[GGA-PBEsol] NiAs-type RhBi (P63/mmc): lowest q = 0 optical phonon frequency ν_opt (minus sign if imaginary) = 91.29 cm⁻¹
[PET-OMAD-S (machine-learned potential)] B2 NiAl (Pm-3m), +2% uniaxial strain along [111]: lowest q = 0 optical phonon frequency ν_opt (minus sign if imaginary) = 269.6 cm⁻¹